Calculated properties

Crystal & Method & Remark & Energy of the quartet relative to the doublet [kJ/mol] \\
\hline
gaseous Rh(OOH)F5 & PW6B95-D3(BJ)//ωB97X-D3(BJ) & spin-contaminated; a ground state's spin is unsure; a species has a lower, rearranged form & 1.0 \\